DFT results

[HSE] Mg2ZnO3 (P4/mmm), Cd substituting for Zn, 1 in 8 (remark: doubtful: it includes the strain energy of another functional's geometry): substitution energy = 1.7 eV
[rev-vdW-DF2] HfSnS4 (P21/m), sheet, 1 layer: electron affinity = 5.5 eV
[HSE] Y4CoGa3 (#25), neutral gallium monovacancy (site 1 of 3), 32-atom cell, from the pure elements (remark: doubtful: it includes the strain energy of another functional's geometry): defect formation energy = 1.9 eV
[HSEsol] CsBr, (10-10) film, about 13 Å thick, with Tl for the outermost Cs: electron affinity = 2.0 eV
[HSE] LaNiCu2 (R3m), (11-20) surface, 4.1 Å film: calculated band gap = 0.0 eV
[TM] TiAl2 (100) surface (#59), 6.2 Å film (remark: doubtful: it includes the strain energy of another functional's geometry): surface energy = 1.8 J/m²
[HISS] BaAuAl6 (#123), neutral aluminum monovacancy (5-fold site), 32-atom cell: density of states within about 0.4 eV of the Fermi level = 0.228 states/eV per atom
[r²SCAN] Ti2MoAl3 (100) surface (#65), 6.1 Å film: work function = 4.3 eV